## trigonal CoPt2O6 (P-31m, No. 162)
r2SCAN+U results
ħω_p: 0.89 eV
square root of the mean-square Fermi velocity: 1.46 ×10⁵ m/s
interconnect figure of merit ρλ: 98.3 ×10⁻¹⁶ Ω m²
min. plasma freq.: 0.64 eV
maximum Drude plasma frequency: 1.00 eV
best-axis ρλ: 82.6 ×10⁻¹⁶ Ω m²

## orthorhombic LaTaPt2Sn2 (Pmn21, No. 31)
DFT (r2SCAN) results
c-axis hole effective mass: 0.47 m₀
a-axis hole mass mh,a: 1.2 m₀
hole effective mass along [010]: 2.8 m₀

## tetragonal Ni5Pt4Cu4 (I4/m, No. 87)
DFT (r2SCAN) results
normalized volume derivative of the magnetic moment, (V/M)(dM/dV): 1.03
hydrostatic bulk modulus: 209 GPa

## tetragonal Rb2PaO4 (I4/mmm, No. 139)
hybrid DFT (HSE06) results
calculated direct gap Eg^dir: 0.94 eV